Calculated properties

low-cristobalite SiO2(101) with 4.9 single silanol groups per square nanometre, reaction O-Zr(NMe2)3* + H → O-Zr(NMe2)2* + HNMe2 (ligand's removal by a hydrogen atom; following O-H* + Zr(NMe2)4 → O-Zr(NMe2)3* + HNMe2; the grafted Zr is bonded to one O and one OH of the surface), in-plane supercell area 1.63 nm²
functional: rev-vdW-DF2//r2SCAN+rVV10
remark: not checked against measurements; a lower path may exist
apparent activation energy (TS relative to the separated reactants): -0.53 eV

clean (110) facet of W, reaction Hf(MeCp)2Me(OMe) → C14H19HfO* + H* (by C-H scission; Hf(MeCp)2Me(OMe) = methoxo(methyl)bis(methylcyclopentadienyl)hafnium) at a full inhibitor layer of trimethoxy(propyl)silane (bound by Si(nPr)(OMe)3 → SiC5H13O2* + CH2O* + ½ H2; 2.0 per nm²), in-plane cell area 1.48 nm²
functional: optB88-vdW//r2SCAN+rVV10
remark: not checked against measurements; the reference layer relaxed to a lower form
apparent barrier (transition state vs. separated reactants): 0.74 eV
barrier height measured from the adsorbed state: 2.13 eV
shift of the transition-state energy by the inhibitor, inhibited less uninhibited surface, each at its best site: 2.98 eV

amorphous Si3N4 film surface with NH2 and NH site densities of 4.3 and 4.3 nm⁻², respectively, reaction N-H* + MoO2Cl2 → N-MoO2Cl* + HCl at a full inhibitor layer of CF3COOH (bound by CF3COOH + NH2* → C2O2F3* + NH3; 3.4 per nm²), less one molecule per cell,, in-plane cell area 1.16 nm²
functional: r2SCAN+rVV10
remark: not checked against measurements; its edge-sharing tetrahedra may be unusually reactive; one patch of a glass that a learned potential made; the slab has a lower form
apparent barrier (transition state vs. separated reactants): 0.16 eV
barrier height measured from the adsorbed state: 1.14 eV
reaction energy from the separated reactants to the adsorbed products: 0.15 eV
overall reaction energy, separated reactants to separated products: 0.24 eV

clean (0001) facet of Ru, reaction [C6H15O3Si]* + Hf(OtBu)4 → OtBu* + [C6H15O3Si]Hf(OtBu)3* (Hf(OtBu)4 = tetrakis(tert-butoxo)hafnium) at a full inhibitor layer of trimethoxy(propyl)silane (bound by Si(nPr)(OMe)3 → SiC6H15O3* + ½ H2; 1.9 per nm²), in-plane cell area 1.57 nm²
functional: optB88-vdW//r2SCAN+rVV10
remark: not checked against measurements; a structure isn't fully relaxed; from a constrained structure, not a true saddle
apparent barrier (transition state vs. separated reactants): 1.71 eV
barrier height measured from the adsorbed state: 3.04 eV

amorphous Al2O3 with 7.2 OH/nm², reaction SiMe2(nOct)(NMe2) → SiMe2(nOct)* + NMe2* (SiMe2(nOct)(NMe2) = (dimethylamino)dimethyl(octyl)silane), in-plane cell area 2.22 nm²
functional: HSE06-D3(BJ)//r2SCAN+rVV10
remark: r2SCAN+rVV10 missed its lab check on barriers; a lower path may exist; one patch of a glass that a learned potential made; the slab has a lower form
apparent barrier (transition state vs. separated reactants): 0.39 eV

SiOₓ glass (x = 1.5, simulated as Si44O66), reaction Si-Si + HF → Si-F + H-Si of one molecule with one Si-Si bond, selected typical bond: 2.33 Å, target Si coordination: 1 O and 3 Si, leaving Si coordination: 3 O and 1 Si, angles to the bond at the leaving atom: 105°, 110°, 115°
functional: rev-vdW-DF2 on r2SCAN+rVV10 geometries
remark: barely checked against measurements; the glass is a bond-switching model; other bonds change too; probably about 0.2 eV too low, to judge by coupled cluster on molecules
ΔE‡ (relative to the separated gas molecule and glass): 1.19 eV
E_act with respect to the molecule's most favorable state next to the bond: 1.12 eV

clean (110) facet of Mo, reaction SiH3(NiPr2) → SiH2(NiPr2)* + H* (SiH3(NiPr2) = (diisopropylamino)silane) at a full inhibitor layer of aniline (bound by aniline → C6H6N* + ½ H2; 2.6 per nm²), in-plane cell area 1.54 nm²
functional: optB88-vdW//r2SCAN+rVV10
remark: not checked against measurements
apparent barrier (transition state vs. separated reactants): 0.71 eV
barrier height measured from the adsorbed state: 1.44 eV

amorphous HfO2 with 6.7 OH/nm², reaction O-H* + HfCp2Cl2 → O-Hf(C5H5)Cl2* + CpH (HfCp2Cl2 = dichlorobis(cyclopentadienyl)hafnium) at a full inhibitor layer of acetylacetone (enol) (bound by Hacac + OH* → C5H7O2* + H2O; 3.3 per nm²), less one molecule per cell,, in-plane cell area 1.19 nm²
functional: rev-vdW-DF2//r2SCAN+rVV10
remark: not checked against measurements; from a constrained structure, not a true saddle; one patch of a glass that a learned potential made
apparent barrier (transition state vs. separated reactants): 2.00 eV
barrier height measured from the adsorbed state: 2.59 eV
shift of the transition-state energy by the inhibitor, inhibited less uninhibited surface, each at its best site: 2.42 eV

Si(100)-(2×1):Cl with one Cl on each dimer atom, etch step Cl(g) → Cl (on the site's own Si), with the surface's Ge-Si (the named bond) parted (the first reaction of Cl• near the Si-Ge back bond of (*Ge)(*Si)SiCl2; once the site has reacted with 1 Cl2; Ge in place of one of the site's Si neighbours), 1.18 nm² slab cell
functional: r2SCAN+rVV10
remark: this method missed its lab check on barriers; another bond may react more easily; includes the strain of a crowded layer; semilocal DFT tends to lower or remove radicals' barriers; the path was followed in a higher electronic state; the saddle may be that of another motion; without the halogen atom's spin-orbit coupling
energy of the transition state relative to the isolated reactants: -0.36 eV

clean (111) facet of Cu, reaction HfCl4 → HfCl3* + Cl* at a full inhibitor layer of diethyl sulfide (bound by Et2S → C4H9S* + ½ H2; 2.7 per nm²), in-plane cell area 1.48 nm²
functional: optB88-vdW//r2SCAN+rVV10
remark: not checked against measurements; a higher saddle may lie on the way; the inhibitors move aside, over an unknown barrier
apparent barrier (transition state vs. separated reactants): -0.47 eV
barrier height measured from the adsorbed state: 0.37 eV
shift of the transition-state energy by the inhibitor, inhibited less uninhibited surface, each at its best site: 0.23 eV

amorphous TiO2 with 4.1 OH per nm², reaction Ru(tmm)(CO)3 → Ru(tmm)(CO)2* + CO (Ru(tmm)(CO)3 = tricarbonyl(trimethylenemethane)ruthenium) at a full inhibitor layer of aniline (bound by aniline + OH* → C6H6N* + H2O; 2.7 per nm²), less one molecule per cell,, 1.46 nm² cell
functional: rev-vdW-DF2//r2SCAN+rVV10
remark: not checked against measurements; an unconfirmed saddle; one patch of a glass that a learned potential made
apparent barrier (transition state vs. separated reactants): 0.99 eV
barrier height measured from the adsorbed state: 1.63 eV
shift of the transition-state energy by the inhibitor, inhibited less uninhibited surface, each at its best site: -0.07 eV

SiOₓ glass (x = 1.75, simulated as Si40O70), reaction Si-O + NH3 → Si-NH2 + H-O of one molecule with one Si-O bond, search over bonds of this kind, lowest result
functional: PBE0-D3(BJ) on r2SCAN+rVV10 geometries
remark: barely checked against measurements; the glass is a bond-switching model; probably about 0.2 eV too low, to judge by coupled cluster on molecules
ΔE‡ (relative to the separated gas molecule and glass): 0.40 eV